Computed values

* HfIn2Se4 in P3m1: r²SCAN ΔE_f -1.0 eV/atom
* Al4IrRh3 in I4/mmm: r²SCAN ΔE_f -1.1 eV/atom